Simulation summary

compound  space group  method  remark  largest atomic moment [μB]  magnetisation [T]  lead of parallel spins over the best other order [meV per magnetic atom]
Li₆CuCo₂O₆F₃  P3̄1m, no. 162  r²SCAN+U  the magnetic order is undecided  1.01  0.16  0.0